| formula | system | theory | remark | result |
|---|---|---|---|---|
| cyclo[C(CHCH₃)CHCHCHCHCH]* + * → cyclo[C(CHCH₂)CHCHCHCHCH]* + H* over Mo(321) | - | optB88-vdW//rev-vdW-DF2 | the same calculation in rev-vdW-DF2 missed its lab check | activation barrier from the adsorbed reactant 0.42 eV |
| reaction RuO(tmm)* → Ru(tmm)* + O* on Ru(10-11) | tmm: trimethylenemethane | optB88-vdW//rev-vdW-DF2 | the same calculation in rev-vdW-DF2 missed its lab check | activation barrier from the adsorbed reactant 0.57 eV |
| reaction Rh(C2H4)2(acac)* → Rh(CH3C(O)CHC(CH2)O)(C2H4)2* + H* on Rh(211) | acac: acetylacetonate | RPBE//rev-vdW-DF2 | - | activation barrier from the adsorbed reactant 0.48 eV; energy of the transition state relative to the gas-phase reactant 0.44 eV |
| BF₃* → BF₂* + F* on Ir(211) | - | rev-vdW-DF2 | this method missed its lab check | activation barrier from the adsorbed reactant 0.35 eV; energy of the transition state relative to the gas-phase reactant 0.12 eV |